{"formula": "tetragonal URh2Ge2", "sg": "P4/nmm", "xc": "DFT-r2SCAN", "ρ [g/cm³]": 10.98, "signed distance to the hull of all other phases (positive above) [meV per atom]": -26, "atomization energy per atom [eV per atom]": 5.53, "DOS(EF) [per eV per atom]": 0.79}
{"formula": "cubic Sc2MgIr", "sg": "Fm-3m", "xc": "DFT-r2SCAN", "ΔEf [eV per atom]": -0.60}
{"formula": "monoclinic Bi4CuCoO8", "sg": "P2/c", "xc": "DFT-r2SCAN", "atomic volume [Å³ per atom]": 14.9}
{"formula": "monoclinic KNaAu2O4", "sg": "C2/m", "xc": "DFT-HSE06", "calculated E_gap [eV]": 3.02}
{"formula": "trigonal BiCdSbO6", "sg": "P312", "xc": "r²SCAN+rVV10", "atomic volume [Å³ per atom]": 13.3}
{"formula": "tetragonal CaMg3SiN4", "sg": "I4_1/a", "xc": "DFT-r2SCAN", "ρ [g/cm³]": 3.02, "signed distance to the hull of all other phases (positive above) [meV per atom]": -31, "atomization energy per atom [eV per atom]": 4.65}
{"formula": "monoclinic FrFeSn2O6", "sg": "P2/c", "xc": "r²SCAN+U", "atomic volume [Å³ per atom]": 18.8}
{"formula": "cubic Ru2SiS4", "sg": "Fd-3m", "xc": "DFT-r2SCAN", "ΔEf [eV per atom]": -0.41}
{"formula": "orthorhombic KLuTi2O6", "sg": "Pmc2_1", "xc": "r²SCAN+U", "ρ [g/cm³]": 5.90, "signed distance to the hull of all other phases (positive above) [meV per atom]": 22}
{"formula": "orthorhombic Li2CuMn3N3", "sg": "Pmmn", "xc": "DFT-r2SCAN", "calculated E_gap [eV]": 0.00}
{"formula": "KMo4O12", "sg": "C2/m", "case": "no spin", "xc": "r²SCAN+rVV10", "ΔEf [eV per atom]": -2.15}
{"formula": "double perovskite Dy2CoTiO6", "xc": "DFT-r2SCAN", "ρ [g/cm³]": 7.79, "signed distance to the hull of all other phases (positive above) [meV per atom]": 14}